Computed values

Y2Rh3Au [R-3m, #166], substitutional Cd on the Au site, 1 in 4; LDA; near-Fermi-level density of states (DOS, window half-width ≈ 0.4 eV) 0.809 states/eV per atom
(110)-oriented RuFeIr4 surface [Pmmm, #47], 8.7 Å film; r2SCAN; work function φ 5.36 eV
YNb2Ru3 [P4/mmm], (110) surface, 8.9 Å film; r2SCAN+SOC; near-Fermi-level density of states (DOS, window half-width ≈ 0.2 eV) 0.723 states/eV per atom
LaNiO6I [P312], (11-20) surface, 5.2 Å film; PBEsol+DMFT; largest screened d-shell local moment in the paramagnetic phase 0.226 μB; largest equal-time local magnetic moment of any d shell 1.275 μB
BaSr2La4O9 [R3, #146]; PBEsol; conduction-band effective mass 0.54 m_0
IrPtCuAl [F-43m, #216]; r2SCAN; a-axis lattice constant 5.986 angstrom
MgY2Ag5 [I4/mmm, #139], neutral Ag vacancy (next to 8 Ag, 2 Mg and 4 Y), 32-atom cell; r2SCAN; mean outward relaxation of the nearest neighbours around the defect -0.062 angstrom; maximum host-atom displacement 0.323 angstrom
(100)-oriented Ti5WGe2Si2 surface [Cmmm, #65], 3.5 Å film; r2SCAN; work function φ 3.91 eV
CaNi2O5 [Pmmn, #59]; PBEsol; near-Fermi-level density of states (DOS, window half-width ≈ 0.4 eV) 0.536 states/eV per atom; spin polarisation of the electronic states near the Fermi level -18.87 %; max. atomic spin moment ms 0.505 μB
Ta2W4Mo [R-3m, #166], substitutional Mn on the W site (next to 3 Mo, 4 Ta and 7 W), 1 in 16; PBEsol; substitution energy E_sub 0.40 eV
Pd2SiGeSe6 [Cm, #8]; r2SCANh; median optical excitation energy 4.747 eV
MgIr2In [P4/mmm, #123], neutral Mg antisite on the Ir site, 32-atom cell, from the pure elements; BEEF-vdW (remark: doubtful: it includes the strain energy of another functional's geometry); formation energy 0.27 eV
(010)-oriented RhSnTe surface [P21/c, #14], 9.9 Å film; HISS+SOC (remark: doubtful: the gap is so narrow that the bands may be crossed or inverted); theoretical Eg^dir 0.311 eV
SrMg2Rh [Cmcm, #63]; r2SCAN; near-Fermi-level density of states (DOS, window half-width ≈ 0.4 eV) 0.485 states/eV per atom
orthorhombic calcium fluoride, substitutional Er on the Ca site, 1 in 8; PET-OMat-S (machine-learned potential); substitution energy E_sub 2.34 eV
(110)-oriented SrMgLaIn surface [F-43m, #216], 5.6 Å film; PBEsol; near-Fermi-level density of states (DOS, window half-width ≈ 0.2 eV) 1.000 states/eV per atom
ordered AlAs0.5Sb0.5 [I-42d, #122], substitutional Pb on the Al site, 1 in 20; r2SCAN; substitution energy E_sub 1.76 eV
CaAsP [Pm, #6]; PBEsol; atomic volume 20.7 Å^3/atom
HfTi5N4O6 [Cm], Si substituting for N (site 1 of 4), 1 in 12; HISS; theoretical electronic gap between occupied and empty levels 1.708 eV; total magnetic moment per cell 1 μB; max. atomic spin moment ms 0.293 μB
(11-20)-oriented CrMo2CN2 surface [P-6m2, #187], 5.6 Å film; PBEsol; work function φ 4.56 eV
(010)-oriented ordered Hf0.5Zr0.375Ti0.125 surface [Pmn21, #31], 12.6 Å film; PBEsol (remark: doubtful); near-Fermi-level density of states (DOS, window half-width ≈ 0.2 eV) 0.968 states/eV per atom
Sr2Pt4NiGe3 [P-4m2], Ga substituting for Pt (site 2 of 3), 25% Ga; HSE06; near-Fermi-level density of states (DOS, window half-width ≈ 0.4 eV) 0.464 states/eV per atom
ordered Cs0.5K0.5O [C2/c, #15], substitutional Sr on the K site, 1 in 8; r2SCAN; total magnetic moment per cell 1 μB; max. atomic spin moment ms 0.034 μB
Zn2Cr3GaSe8 [R-3m, #166], neutral Ga self-interstitial, 28-atom cell; r2SCAN (remark: not the ground state; doubtful: the moment doesn't fit the electron count, so bands are partly filled on this k-mesh); total magnetic moment per cell 18.7 μB; max. atomic spin moment ms 3.166 μB
(11-20)-oriented InMnVF6 surface [P312, #149], 5.5 Å film; PBEsol+U; max. atomic spin moment ms 4.699 μB
(111)-oriented Rh3Ga surface [Pm-3m, #221], 6.6 Å film; HSE06; work function φ 4.86 eV
LaAu3 [P63/mmc, #194]; HSE06; atomic volume 22.7 Å^3/atom
dicalcium cuprate [Immm, #71], substitutional Hf on the Ca site, 1 in 10; PBEsol; near-Fermi-level density of states (DOS, window half-width ≈ 0.4 eV) 0.217 states/eV per atom
W2SeTe3 [Cm], sheet, 2 layers; HSE06 (remark: doubtful); ionization potential 4.68 eV
Ba3Fe2AlO9 [P-3m1, #164], substitutional Ca on the Ba site (site 2 of 2), 1 in 9; r2SCAN (remark: doubtful: the cells may differ in a second way, such as a distortion that only some of them made, so their differences needn't come from the stated change); substitution energy E_sub -0.31 eV
K2CuNbSe4 [Fddd], (010) surface, 13.4 Å film; HISS; theoretical bandgap energy 2.44 eV
barium stannate [R-3, #148], neutral O vacancy, 40-atom cell, from the pure elements; LDA (remark: doubtful: it includes the strain energy of another functional's geometry); formation energy 4.51 eV